Relaxed structures from a DFT study of interstitial Li at the B core of the 30° Shockley partial in BAs (F-43m)

They can include metastable forms and reference structures, such as a clean host or a free molecule. Learned potentials proposed many of the starting structures, and made any amorphous part.

The defect in the dipole's cell (As288B288Li, charge -1), relaxed in r2SCAN:
577
Lattice="18.0959 -16.6167 0.8433 17.1672 16.6167 -0.6945 0 0 13.5337" pbc="T T T"
As 10.554 7.942 -0.267
B 12.528 8.63 -0.168
B 24.259 8.65 -0.21
B 14.576 3.101 -0.056
As 14.526 5.173 -0.113
As 20.397 5.183 -0.093
B 16.482 5.865 -0.091
B 22.335 5.883 -0.137
As 16.465 7.937 -0.104
As 22.32 7.946 -0.146
B 18.42 8.628 -0.099
As 12.547 10.713 -0.146
As 18.429 10.7 -0.075
B 14.521 11.395 -0.084
B 20.381 11.39 -0.094
As 18.509 2.414 -0.02
B 20.442 3.114 -0.047
As 14.57 13.47 -0.015
As 20.412 13.463 -0.04
B 16.541 14.167 0.009
As 10.864 -0.377 0.143
As 16.672 -0.352 0.086
B 12.782 0.324 0.087
B 18.598 0.342 0.065
B 22.653 -2.413 0.224
B 10.928 -2.458 0.25
As 24.709 -5.861 0.379
B 9.052 -5.271 0.405
As 9.03 -3.234 0.395
As 26.686 -3.027 0.425
As 7.093 -5.919 0.502
B 26.682 -5.141 0.471
B 5.19 -2.464 0.612
B 28.713 -2.397 0.778
As 5.265 -0.367 0.751
B 3.357 0.342 0.818
As 34.759 -0.355 0.974
B 32.847 0.355 1.022
As 3.551 2.426 1.004
B 5.559 3.099 1.082
As 28.9 -0.327 1.185
As 5.598 5.179 1.156
B 29.129 3.197 1.302
As 29.147 5.245 1.326
B 7.583 5.847 1.318
B 25.25 5.92 1.446
B 9.566 8.654 1.39
As 9.637 2.352 1.494
As 27.19 2.569 1.522
As 11.563 5.16 1.495
As 23.32 5.201 1.541
As 13.517 7.94 1.541
As 25.242 7.969 1.451
As 21.431 2.424 1.645
B 11.602 3.08 1.564
B 23.354 3.134 1.586
As 17.47 5.175 1.61
B 13.527 5.861 1.558
B 19.416 5.868 1.599
As 19.397 7.936 1.588
B 15.481 8.628 1.583
B 21.342 8.627 1.559
As 15.495 10.704 1.609
As 21.344 10.69 1.579
B 17.457 11.395 1.627
B 21.529 0.352 1.73
As 15.577 2.41 1.66
B 17.519 3.105 1.659
As 17.499 13.469 1.688
B 19.455 14.165 1.678
B 17.751 -13.473 1.846
As 13.762 -0.36 1.795
As 19.599 -0.349 1.761
As 25.384 -0.307 1.766
B 9.857 0.305 1.816
B 15.688 0.338 1.765
As 15.793 -14.171 1.856
As 17.8 -11.402 1.907
B 19.763 -10.713 1.925
As 19.78 -8.639 1.95
B 15.87 -7.942 1.946
As 15.852 -5.875 1.934
B 17.799 -5.185 1.922
As 11.91 -3.136 1.941
As 17.752 -3.114 1.872
B 13.839 -2.432 1.881
B 19.697 -2.421 1.87
B 13.922 -10.692 1.959
As 13.923 -8.63 1.977
B 21.746 -7.953 1.992
As 21.737 -5.875 1.974
B 11.948 -5.206 1.986
B 23.7 -5.178 2.036
As 23.664 -3.099 1.967
B 25.62 -2.37 2.027
As 25.695 -8.67 2.138
B 10.03 -7.98 2.072
As 10.02 -5.933 2.076
B 8.062 -2.56 2.111
As 8.063 -0.556 2.068
As 27.678 -5.863 2.209
B 6.119 -5.244 2.221
B 27.166 0.576 2.184
As 6.128 -3.19 2.263
B 29.664 -5.204 2.379
As 29.709 -3.127 2.459
B 31.708 -2.444 2.529
As 2.378 -0.357 2.495
B 0.458 0.348 2.545
B 6.298 0.318 2.462
As 31.905 -0.357 2.702
B 30.037 0.361 2.804
As 6.548 2.379 2.777
As 30.088 2.461 2.936
B 28.171 5.929 3.039
B 8.576 3.022 3.091
As 8.577 5.129 3.056
As 26.206 5.305 3.138
As 10.554 7.944 3.118
B 26.193 3.3 3.163
B 10.553 5.847 3.151
B 22.341 5.879 3.246
As 22.322 7.942 3.237
B 12.528 8.632 3.218
B 24.267 8.633 3.174
As 12.544 10.716 3.242
As 12.625 2.394 3.303
As 24.317 2.465 3.282
B 14.575 3.101 3.327
B 20.448 3.111 3.336
As 14.526 5.173 3.27
As 20.401 5.18 3.29
B 16.481 5.865 3.292
As 16.465 7.937 3.279
B 18.42 8.629 3.284
As 18.429 10.7 3.307
B 14.52 11.397 3.304
B 20.381 11.391 3.288
As 20.413 13.464 3.342
B 18.614 0.343 3.446
B 24.354 0.377 3.398
As 18.513 2.414 3.362
As 14.565 13.473 3.376
B 16.538 14.167 3.399
As 18.703 -14.178 3.524
B 20.681 -13.482 3.548
As 10.852 -0.377 3.53
As 16.681 -0.351 3.467
As 22.472 -0.337 3.459
B 12.774 0.323 3.472
B 14.854 -13.46 3.577
As 14.885 -11.392 3.63
As 20.735 -11.409 3.616
B 16.835 -10.705 3.61
As 16.845 -8.634 3.633
B 18.8 -7.947 3.637
As 18.785 -5.875 3.624
B 14.87 -5.187 3.625
B 20.74 -5.187 3.645
As 14.825 -3.119 3.578
As 20.693 -3.115 3.588
B 10.926 -2.457 3.634
B 16.762 -2.423 3.552
B 22.64 -2.408 3.611
B 22.713 -10.73 3.679
As 11.005 -8.642 3.746
As 22.734 -8.646 3.7
B 12.947 -7.945 3.68
As 12.93 -5.883 3.669
B 24.708 -7.958 3.796
As 24.712 -5.861 3.762
B 9.051 -5.266 3.789
As 9.024 -3.223 3.78
As 26.702 -3.039 3.803
As 7.097 -5.928 3.884
B 26.688 -5.145 3.853
B 5.192 -2.462 3.994
B 27.226 0.567 4.004
B 28.734 -2.396 4.138
As 5.277 -0.368 4.128
B 3.365 0.342 4.196
As 34.747 -0.355 4.383
As 28.981 -0.32 4.426
B 32.827 0.352 4.435
As 3.553 2.425 4.386
B 5.56 3.099 4.463
As 5.598 5.179 4.538
B 29.133 3.198 4.649
As 27.213 2.517 4.725
As 29.148 5.242 4.698
B 7.583 5.847 4.701
B 9.565 8.656 4.775
As 9.633 2.35 4.877
B 11.6 3.079 4.948
As 11.562 5.159 4.879
As 23.317 5.204 4.935
B 13.527 5.86 4.941
B 25.247 5.925 4.861
As 13.517 7.937 4.924
As 25.24 7.972 4.858
B 21.342 8.627 4.941
As 25.522 -0.281 5.01
As 15.578 2.41 5.042
As 21.426 2.425 5.038
B 17.52 3.105 5.041
B 23.348 3.137 4.977
As 17.47 5.176 4.992
B 19.416 5.868 4.981
As 19.396 7.936 4.97
B 15.482 8.627 4.967
As 15.497 10.701 4.992
As 21.344 10.69 4.961
B 17.459 11.393 5.009
B 15.69 0.338 5.145
B 21.512 0.352 5.136
As 17.502 13.466 5.07
B 19.458 14.165 5.06
As 15.788 -14.172 5.248
B 17.748 -13.474 5.235
As 13.765 -0.36 5.175
As 19.59 -0.349 5.162
B 9.838 0.304 5.198
As 17.799 -11.402 5.293
B 13.921 -10.691 5.338
B 19.763 -10.713 5.309
As 19.781 -8.638 5.333
B 15.869 -7.942 5.329
As 15.851 -5.875 5.317
B 17.798 -5.185 5.306
As 11.911 -3.136 5.323
As 17.75 -3.115 5.257
As 23.678 -3.084 5.343
B 13.84 -2.432 5.263
B 19.694 -2.421 5.256
As 13.923 -8.63 5.359
B 21.747 -7.95 5.376
As 21.741 -5.87 5.357
B 11.949 -5.206 5.369
B 23.707 -5.169 5.416
B 25.643 -2.347 5.385
As 25.695 -8.669 5.522
B 10.029 -7.979 5.459
As 10.02 -5.933 5.46
B 8.058 -2.559 5.5
As 27.675 -5.859 5.595
B 6.118 -5.245 5.602
As 6.125 -3.192 5.645
As 8.06 -0.555 5.575
B 29.656 -5.192 5.767
As 29.693 -3.106 5.848
B 6.276 0.321 5.844
B 31.688 -2.435 5.92
As 2.392 -0.358 5.874
B 0.48 0.348 5.925
As 31.802 -0.342 6.112
B 29.854 0.387 6.203
As 6.543 2.38 6.161
As 30.033 2.468 6.319
As 8.576 5.128 6.44
B 28.177 5.91 6.418
B 8.575 3.021 6.475
B 26.263 3.123 6.512
As 26.242 5.207 6.51
B 10.553 5.846 6.534
As 10.554 7.942 6.5
B 22.334 5.885 6.629
As 22.319 7.947 6.621
B 12.528 8.631 6.599
B 24.259 8.652 6.557
As 12.546 10.714 6.62
B 24.506 0.385 6.733
As 12.627 2.395 6.686
As 18.508 2.414 6.746
As 24.344 2.445 6.652
B 14.576 3.101 6.711
B 20.44 3.114 6.719
As 14.526 5.173 6.654
As 20.397 5.183 6.674
B 16.482 5.865 6.676
As 16.465 7.937 6.663
B 18.42 8.628 6.668
As 18.429 10.7 6.691
B 14.521 11.396 6.683
B 20.381 11.39 6.673
As 20.412 13.463 6.727
As 22.555 -0.338 6.817
B 18.596 0.342 6.831
As 14.569 13.471 6.751
B 16.541 14.167 6.776
As 18.711 -14.178 6.906
B 20.686 -13.481 6.93
B 16.759 -2.424 6.935
As 10.863 -0.377 6.91
As 16.671 -0.352 6.853
B 12.781 0.324 6.854
B 14.827 -13.468 6.962
As 14.874 -11.396 7.014
As 20.737 -11.409 6.999
B 16.829 -10.708 6.994
As 16.843 -8.636 7.016
B 18.799 -7.947 7.02
As 18.786 -5.874 7.006
B 14.868 -5.189 7.008
B 20.743 -5.184 7.027
As 14.822 -3.12 6.961
As 20.7 -3.11 6.968
B 10.928 -2.458 7.017
B 22.653 -2.408 6.989
B 22.715 -10.73 7.062
As 11.003 -8.654 7.129
As 22.734 -8.646 7.083
B 12.945 -7.951 7.063
As 12.927 -5.886 7.053
As 24.71 -5.859 7.146
B 24.708 -7.956 7.179
B 9.052 -5.27 7.172
B 26.681 -5.136 7.238
As 9.03 -3.233 7.162
As 26.686 -3.022 7.188
As 7.093 -5.918 7.269
B 5.19 -2.464 7.379
B 28.705 -2.377 7.542
As 5.266 -0.367 7.518
B 3.357 0.342 7.585
As 34.758 -0.355 7.741
B 32.847 0.354 7.787
As 3.551 2.426 7.771
B 5.559 3.099 7.849
As 28.851 -0.297 7.925
As 5.598 5.179 7.923
B 29.114 3.189 8.062
As 29.141 5.237 8.09
B 7.583 5.847 8.084
As 27.181 2.526 8.249
B 25.249 5.922 8.208
As 25.241 7.97 8.216
B 9.566 8.654 8.156
As 9.637 2.352 8.261
B 11.602 3.08 8.331
B 23.352 3.136 8.344
As 11.563 5.16 8.262
As 23.319 5.202 8.306
B 13.527 5.861 8.325
As 13.517 7.94 8.307
B 21.342 8.628 8.326
As 21.344 10.69 8.346
As 15.577 2.41 8.427
As 21.429 2.424 8.41
B 17.519 3.105 8.425
As 17.47 5.175 8.377
B 19.415 5.869 8.366
As 19.397 7.936 8.355
B 15.481 8.629 8.35
As 15.495 10.704 8.375
B 17.457 11.395 8.393
B 19.455 14.165 8.445
As 19.597 -0.349 8.525
As 25.396 -0.295 8.506
B 15.688 0.338 8.531
B 21.526 0.352 8.489
As 17.499 13.469 8.454
As 15.793 -14.172 8.621
B 17.75 -13.473 8.612
As 17.751 -3.114 8.639
B 13.839 -2.432 8.648
B 19.696 -2.421 8.635
As 13.762 -0.36 8.562
B 9.857 0.305 8.582
As 17.8 -11.402 8.673
B 13.917 -10.695 8.725
B 19.763 -10.713 8.691
As 13.921 -8.632 8.743
As 19.78 -8.639 8.716
B 15.868 -7.943 8.712
As 15.851 -5.875 8.7
As 21.737 -5.875 8.74
B 17.798 -5.185 8.689
As 11.91 -3.136 8.707
As 23.664 -3.097 8.73
B 10.029 -7.98 8.838
B 21.745 -7.953 8.759
As 10.019 -5.933 8.843
B 11.948 -5.206 8.752
B 23.7 -5.177 8.802
B 25.616 -2.36 8.785
As 8.064 -0.556 8.838
As 25.695 -8.669 8.905
B 8.062 -2.559 8.878
B 27.163 0.572 8.934
As 27.678 -5.863 8.973
B 6.119 -5.244 8.988
As 6.128 -3.19 9.03
B 29.663 -5.199 9.143
As 29.705 -3.119 9.216
B 6.298 0.318 9.229
B 31.707 -2.442 9.295
As 2.378 -0.357 9.262
B 0.458 0.348 9.311
As 31.9 -0.356 9.464
B 30.027 0.355 9.54
As 6.548 2.379 9.544
As 30.086 2.457 9.69
As 8.577 5.129 9.823
B 28.17 5.929 9.802
B 8.576 3.023 9.858
B 26.192 3.299 9.887
As 26.205 5.304 9.896
B 10.553 5.847 9.918
As 10.554 7.944 9.884
B 24.267 8.633 9.94
As 24.316 2.467 10.039
As 14.526 5.173 10.037
B 22.341 5.88 10.011
As 16.465 7.937 10.046
As 22.322 7.942 10.004
B 12.527 8.633 9.984
As 12.544 10.717 10.006
B 24.34 0.38 10.124
As 12.625 2.394 10.07
As 18.513 2.414 10.129
B 14.575 3.1 10.094
B 20.448 3.111 10.101
As 20.401 5.181 10.057
B 16.481 5.865 10.059
B 18.42 8.628 10.051
As 18.429 10.7 10.074
B 14.519 11.397 10.071
B 20.381 11.391 10.055
As 14.565 13.473 10.141
As 20.413 13.464 10.109
As 16.681 -0.351 10.234
As 22.464 -0.338 10.218
B 12.774 0.323 10.239
B 18.614 0.343 10.212
B 16.538 14.167 10.165
As 18.703 -14.179 10.29
B 14.852 -13.461 10.34
B 20.681 -13.482 10.315
As 14.825 -3.119 10.344
B 16.762 -2.423 10.318
As 10.852 -0.377 10.297
As 14.884 -11.393 10.395
As 20.735 -11.409 10.382
B 16.834 -10.705 10.376
B 22.713 -10.731 10.446
As 16.844 -8.635 10.399
B 12.947 -7.945 10.446
B 18.799 -7.947 10.403
As 12.93 -5.883 10.436
As 18.784 -5.876 10.39
B 14.87 -5.187 10.392
B 20.739 -5.188 10.411
As 20.691 -3.116 10.353
B 10.926 -2.457 10.401
B 22.638 -2.41 10.374
As 11.005 -8.643 10.512
As 22.733 -8.647 10.467
As 24.711 -5.863 10.527
As 9.024 -3.222 10.547
B 24.708 -7.959 10.562
B 9.051 -5.266 10.556
B 26.687 -5.148 10.617
As 26.699 -3.044 10.561
As 7.097 -5.928 10.652
B 5.192 -2.462 10.762
B 27.225 0.567 10.758
B 28.73 -2.404 10.903
As 5.277 -0.368 10.895
B 3.365 0.342 10.963
As 34.747 -0.355 11.148
As 28.989 -0.33 11.174
B 32.825 0.353 11.196
As 3.553 2.425 11.153
B 5.56 3.099 11.23
As 5.598 5.179 11.305
B 29.147 3.204 11.407
As 27.22 2.553 11.454
As 29.152 5.248 11.461
B 7.583 5.847 11.468
B 9.565 8.654 11.542
As 9.633 2.35 11.643
As 11.562 5.159 11.646
B 25.248 5.923 11.622
As 25.241 7.972 11.623
As 25.464 -0.319 11.736
B 11.599 3.079 11.715
B 23.349 3.137 11.737
As 23.317 5.204 11.7
B 13.527 5.86 11.708
B 19.416 5.868 11.748
As 13.517 7.938 11.69
As 19.397 7.936 11.738
B 15.482 8.627 11.733
B 21.342 8.627 11.708
As 21.344 10.69 11.729
As 15.578 2.41 11.809
As 21.427 2.425 11.804
B 17.52 3.105 11.808
As 17.47 5.175 11.759
As 15.497 10.701 11.758
B 17.459 11.393 11.776
As 17.502 13.466 11.837
B 19.458 14.165 11.827
As 13.765 -0.36 11.942
As 19.589 -0.349 11.929
B 15.69 0.338 11.912
B 21.512 0.352 11.9
As 15.787 -14.173 12.011
B 17.748 -13.474 12.001
As 17.75 -3.115 12.024
B 13.841 -2.432 12.03
B 19.694 -2.422 12.023
B 9.838 0.303 11.965
As 17.798 -11.402 12.059
B 13.924 -10.689 12.103
B 19.762 -10.714 12.076
As 13.925 -8.629 12.125
As 19.78 -8.639 12.1
B 21.746 -7.953 12.142
B 15.87 -7.941 12.095
As 15.852 -5.874 12.084
As 21.738 -5.874 12.123
B 11.949 -5.206 12.136
B 17.798 -5.185 12.073
As 11.911 -3.136 12.09
As 23.669 -3.096 12.109
B 25.634 -2.371 12.147
B 10.03 -7.979 12.225
As 10.02 -5.933 12.227
B 23.704 -5.177 12.183
As 25.695 -8.67 12.289
B 8.058 -2.559 12.267
As 8.06 -0.555 12.345
As 27.675 -5.861 12.361
B 6.118 -5.245 12.369
As 6.125 -3.192 12.412
B 29.657 -5.196 12.533
As 29.696 -3.112 12.612
As 2.391 -0.358 12.641
B 6.276 0.321 12.611
B 31.69 -2.437 12.686
B 0.479 0.348 12.691
As 31.809 -0.344 12.876
As 6.543 2.38 12.928
B 29.862 0.384 12.963
As 30.037 2.472 13.084
B 8.575 3.021 13.242
As 8.576 5.128 13.207
B 28.182 5.911 13.185
Li 27.092 0.729 13.282
B 26.265 3.136 13.284
As 26.245 5.216 13.276
B 10.553 5.845 13.301
As 24.34 2.448 13.42
B 24.494 0.378 13.504
As 12.627 2.395 13.453
As 22.546 -0.343 13.586
As 18.711 -14.178 13.673
B 14.832 -13.467 13.729
B 20.685 -13.481 13.697
As 14.823 -3.12 13.728
As 20.698 -3.111 13.736
B 16.759 -2.424 13.702
As 14.875 -11.394 13.78
As 20.737 -11.409 13.766
B 16.83 -10.708 13.76
B 22.715 -10.731 13.829
As 16.843 -8.636 13.783
B 12.946 -7.95 13.83
B 18.799 -7.947 13.787
As 12.928 -5.885 13.82
As 18.786 -5.875 13.773
B 14.869 -5.189 13.775
B 20.743 -5.185 13.795
As 11.004 -8.652 13.896
As 22.734 -8.647 13.85
B 24.708 -7.958 13.946
